Calculated properties

[PBEsol on r2SCAN geometries] Ta2C (tantalum carbide) [#164], vacancy-assisted Sb migration, on Ta's site, paired with a vacancy of Ta, rich limits set by the pure elements or spontaneous vacancies, ignoring other compounds (remark: the same calculation in r2SCAN missed its lab check; diffusion in real samples may be far faster): Ta-rich activation energy for diffusion via equilibrium vacancies = 8.80 eV, C-rich activation energy for diffusion via equilibrium vacancies = 7.80 eV
[r2SCAN on r2SCAN+rVV10 geometries] Te-doped 2H-WS2 (P63/mmc) with 1% of S sites substituted (3.7×10²⁰ cm⁻³), bulk layered crystal, periodic array of neutral dopants, at the undoped r2SCAN+rVV10 lattice, no spin-orbit coupling (remark: not checked against measurements): doping-induced valence band edge shift (aligned at the host cores) = 0.002 eV, VBM spectral weight = 100 %, Te character of the VBM = 0.3 %, CBM energy of the doped crystal relative to the pristine CBM, after alignment at the host cores = -0.015 eV, spectral weight retained by the conduction band edge = 98 %, tellurium character of the conduction band edge = 0.8 %